First-principles data

InSbSe₄ (space group P-1) | DFT (PBEsol) | density of states within about 0.4 eV of the Fermi level: 0.358 states/eV per atom
PtHf₃S₄Te₄ (space group R3m), fixed Re₃PtS₄Te₄ cell | HSE06 hybrid DFT | density of states within about 0.4 eV of the Fermi level: 0.107 states/eV per atom
Au₂Ni₆La₄SiGe₇ (space group I-42m), +2% biaxial (001) strain at constant perpendicular cell length | HSE06 hybrid DFT | density of states within about 0.4 eV of the Fermi level: 0.387 states/eV per atom | energy relative to the unstrained cell: 10.88 meV/atom | mean in-plane stress, positive in tension: 4.644 GPa
Ni₄Co₅WTa₂ (space group Pmm2) | v2-sregTM | density of states within about 0.4 eV of the Fermi level: 0.605 states/eV per atom
ZrMn2Zn3 (space group P4/mmm) | r2SCAN meta-GGA | density of states within about 0.4 eV of the Fermi level: 0.486 states/eV per atom | largest spin moment on one atom: 3.657 μB
Pb₃SnSc₈N₂ (space group Amm2) | r2SCAN+SOC | density of states within about 0.4 eV of the Fermi level: 0.629 states/eV per atom
ReTiSe₂Te₂ (space group C2/m) | rev-vdW-DF2 | density of states within about 0.4 eV of the Fermi level: 0.479 states/eV per atom
simple cubic arsenic | r2SCAN+D3(BJ) | density of states within about 0.4 eV of the Fermi level: 0.248 states/eV per atom
TaZrMg₂N₄ (space group Cmmm) | r2SCAN meta-GGA | density of states within about 0.4 eV of the Fermi level: 0.111 states/eV per atom | energy relative to the P2/m order: -26.59 meV/atom
Ga₄V₈BC₃ (space group R3m), ε_biax = +0.8% in the (0001) plane | DFT (PBEsol) | density of states within about 0.4 eV of the Fermi level: 0.536 states/eV per atom | energy relative to the unstrained cell: 1.418 meV/atom | mean in-plane stress, positive in tension: 2.669 GPa
InAu₅Pd₆ (space group P2/m) | r2SCAN meta-GGA (remark: doubtful: the average over energy may be far from the value at the Fermi level itself, and can even change the other way) | density of states within about 0.4 eV of the Fermi level: 0.395 states/eV per atom
Al₂BN₂As (space group P3m1), fixed Al₂BN₂P cell | rSCAN | density of states within about 0.4 eV of the Fermi level: 0.138 states/eV per atom
CoCuO4 (space group I41md), at 4 GPa | r2SCAN meta-GGA | density of states within about 0.4 eV of the Fermi level: 0.512 states/eV per atom | spin polarisation near the Fermi level: -41.97 % | largest spin moment on one atom: 0.898 μB
Cu₇YO₁₂ (space group Im-3) | HSE06 hybrid DFT | density of states within about 0.4 eV of the Fermi level: 0.210 states/eV per atom
Zn₄Rh₈CdMgSi₂ (space group I4/mmm), under +4.5% shear between [001] and [100] | DFT (PBEsol) | density of states within about 0.4 eV of the Fermi level: 0.346 states/eV per atom | energy relative to the unstrained cell: 9.100 meV/atom | shear stress: 4.819 GPa
TaPd₃TeSe₇ (space group Pm), ε = +2.4% along [001], all other strain components zero | DFT-LDA | density of states within about 0.4 eV of the Fermi level: 0.400 states/eV per atom
Ni2Au3CuSn6 (space group P-31m), +1% biaxial strain in the (0001) plane | HLE17 (remark: doubtful: the average over energy may be far from the value at the Fermi level itself, and can even change the other way) | density of states within about 0.4 eV of the Fermi level: 0.421 states/eV per atom
Tl₃ScC₃ (space group P6₃/mmc) | r2SCAN meta-GGA | density of states within about 0.4 eV of the Fermi level: 0.193 states/eV per atom
triiron boride (space group I-42m), ε_biax = +3% in the (001) plane | DFT (PBEsol) | density of states within about 0.4 eV of the Fermi level: 0.863 states/eV per atom | spin polarisation near the Fermi level: -0.17 % | largest spin moment on one atom: 1.977 μB | energy relative to the unstrained cell: 23.21 meV/atom | mean in-plane stress, positive in tension: 12.78 GPa
RhIrBaO₆ (space group P-31m) | DFT-LDA | density of states within about 0.4 eV of the Fermi level: 0.659 states/eV per atom | largest spin moment on one atom: 0.000 μB
VW₃S₆Te₂ (space group Imm2) | r2SCAN meta-GGA | density of states within about 0.4 eV of the Fermi level: 0.288 states/eV per atom
ZrHfSc₆Mg₄ (space group I4/mmm), ε_biax = -2% in the (001) plane | HISS | density of states within about 0.4 eV of the Fermi level: 0.678 states/eV per atom | mean in-plane stress, positive in tension: -1.098 GPa
Al₄Ga₄N₅As₃ (space group P3m1) | r2SCAN+rVV10 | density of states within about 0.4 eV of the Fermi level: 0.164 states/eV per atom
Ni₆PdPtSi₄ (space group Pm) | BEEF-vdW | density of states within about 0.4 eV of the Fermi level: 0.352 states/eV per atom